{"formula": "tetragonal BaCaIr2N2", "sg": "P-4m2", "case": "substitutional Na on the Ca site, substitution level 1/4", "xc": "r2SCAN+D3(BJ)-ATM+SOC", "remark": "doubtful: it includes the strain energy of another functional's geometry", "substitutional energy [eV]": 2.44}